Computed values

Q: What does optPBE-vdW give for CuHg$_{2}$GaTe$_{2}$S$_{2}$ (C2)?
A: The mixing energy relative to CuHg$_{2}$GaTe$_{4}$ and CuHg$_{2}$GaS$_{4}$ in the I-42m structure is 15.22 meV/atom.